Computed values

Pu3I7Cl [P3m1] | r2SCAN+rVV10 | mean atoms-in-molecules (AIM) charge on Pu 1.69 e | mean atoms-in-molecules (AIM) charge on I -0.62 e | mean atoms-in-molecules (AIM) charge on Cl -0.74 e
Pd2Pt6Zn [P42/mnm] | r²SCAN | mean atoms-in-molecules (AIM) charge on Pd 0.07 e | mean atoms-in-molecules (AIM) charge on Pt -0.15 e | mean atoms-in-molecules (AIM) charge on Zn 0.77 e